First-principles data

Task: estimate the r2SCAN result for In2(CN2)3 in No. 150.
Answer: incompressibility 70 GPa

Task: estimate the r2SCAN result for β-mercury tetraborate.
Answer: incompressibility 144 GPa